Computed values

[r2SCAN+rVV10] As2S3 (3 0 1) [No. 199] (remark: may be polar): surface energy = 0.25 J/m²
[r2SCAN meta-GGA] AlTiO3F [No. 84]: net moment = 0.00 μB per atom
[r2SCAN meta-GGA] Ca2Ru3O8 [No. 166]: largest atomic moment = 1.18 μB, magnetisation = 0.00 T, lead of parallel spins over the best other order = -26 meV per magnetic atom
[r2SCAN meta-GGA] MoSn15Ge16Si31Br [P1]: density = 4.28 g/cm³, energy above competing phases = 206 meV/atom, cohesive energy = 3.94 eV/atom
[r2SCAN meta-GGA] Ni3Nb7O20 [P-1] (remark: the magnetic order is undecided): net moment = 0.17 μB per atom
[r2SCAN meta-GGA] MoRe2B (0 1 0) [No. 63]: work function = 5.02 eV
[r2SCAN+rVV10] NaLiSb2Se4 (1 1 0) [No. 74]: surface energy = 0.33 J/m²
[r2SCAN meta-GGA] Mo2NiPt3 [No. 47]: bulk modulus = 285 GPa
[G0W0@r2SCAN] KNaInAlF6 [No. 216]: theoretical band gap by G0W0 = 7.24 eV
[r2SCAN meta-GGA] Ce8Pt2ZrO20 [C2/m]: energy of formation = -3.26 eV per atom
[HSE06 hybrid DFT] YHfTaO6 [No. 19]: energy of formation = -3.45 eV per atom
[r2SCAN+rVV10] Hf5Sn7O24 [No. 3]: shear modulus = 87 GPa, Young's modulus = 227 GPa
[an optimally tuned hybrid with spin-orbit coupling] Mg2Ga3S6 [No. 1]: theoretical band gap = 4.56 eV
[r2SCAN meta-GGA] Y17Zr2N21 [No. 139]: energy of formation = -1.73 eV per atom
[r2SCAN meta-GGA] Nb2Se [C2/m]: volume = 20.5 Å³ per atom
[r2SCAN+rVV10] Mg30HgZnSe31 [Cm]: energy of formation = -1.39 eV per atom
[r2SCAN meta-GGA] TlV8Se14S2 [Pmm2]: net moment = 0.00 μB per atom
[HSE06 hybrid DFT] K2Sn2O3 [No. 53]: theoretical least direct gap = 1.51 eV, theoretical band gap with spin-orbit coupling = 1.49 eV
[r2SCAN meta-GGA] Cu3Ga5Sb2S6 [No. 217]: energy of formation = -0.53 eV per atom
[r2SCAN meta-GGA] Pb2Sc6N3S2 [No. 164]: largest atomic moment = 0.08 μB, magnetisation = 0.04 T, size of the spin polarisation at Fermi level = 2 %
[r2SCAN meta-GGA] La2Bi9SnO2Se7 [Cm]: volume = 30.0 Å³ per atom
[r2SCAN+rVV10] BaLu2Hf4S12 [No. 63]: shear modulus = 25 GPa, Young's modulus = 62 GPa
[HSE06 hybrid DFT] CaMgTe2 [No. 166]: complexity factor of the holes in HSE06 = 1.0, hole mass in HSE06, in the lightest direction = 0.39 mₑ, hole mass in HSE06, in the heaviest direction = 0.75 mₑ, least vertical distance from the holes' band to the next, near its edge, in HSE06 = 0.00 eV, assured complexity factor of the holes in HSE06 = 1.0, assured density-of-states mass of the holes in HSE06 = 0.59 mₑ
[r2SCAN+U] CuV2O6 [No. 2]: bulk modulus = 68 GPa
[r2SCAN meta-GGA] Mn4InAl5 [No. 129]: volume = 15.8 Å³ per atom
[r2SCAN meta-GGA] CaY2ThC5 [No. 10]: volume = 16.8 Å³ per atom
[HSEsol] Ga16Al15Si2As31 [No. 160]: density = 4.51 g/cm³, energy above competing phases = 36 meV/atom
[HSE06 hybrid DFT] YAlBr6 [C2/c]: theoretical band gap = 4.49 eV
[r2SCAN meta-GGA] ramsdellite TiO2 (0 1 0) [No. 62]: surface energy = 0.65 J/m² [measured: TiO2 (rutile, P42/mnm): mean surface energy = 2.2 J/m² (anhydrous surface)]
[a constant relaxation time in r2SCAN with spin-orbit coupling] Zr3Pt2CuIn2Sb [I-4m2], temperature: 300, doping: 20: Seebeck coefficient with 10²⁰ electrons per cm³ at 300 K from the bands alone = -127 μV/K, Seebeck coefficient with 10²⁰ holes per cm³ at 300 K from the bands alone = 201 μV/K
[HSE06 hybrid DFT] BaPb2As2 [No. 166]: theoretical least direct gap = 0.10 eV
[r2SCAN meta-GGA] Rb2TeO4 [No. 12]: hole self-trapping energy = 0.95 eV, depth of the self-trapped hole's level = 2.57 eV